DFT results

DFT (r2SCAN) run on rhombohedral SnPbO3 (space group R-3), +4.5% uniaxial strain along [1-100], other dimensions held finished: E_strain = 15.00 meV per atom, longitudinal stress in uniaxial tension (+) or compression (−) = 6.398 GPa
PET-MAD-S 1.6 (machine-learned potential) run on monoclinic ordered Ga2Si0.75Ge0.25O (space group C2), -3% biaxial strain in the (100) plane finished: E_strain = 15.58 meV per atom, mean in-plane stress (negative in compression) = -4.928 GPa